{"formula": "manganese indium nitride (Mn7InN2)", "sg": "P4/mmm", "xc": "r2SCAN meta-GGA", "maximum local magnetic moment [μ_B]": 4.05, "μ_0M [T]": 0.23, "magnitude of the spin polarization at the Fermi level [%]": 23, "magnetic energy difference ΔE = E_other − E_FM (lowest-energy other order) [meV per magnetic atom]": -86}